Computed values

1. indium aluminum oxide InAl3O6 (R-3): PBEsol (remark: doubtful) directionally averaged hole effective mass (harmonic mean) 1.984 m₀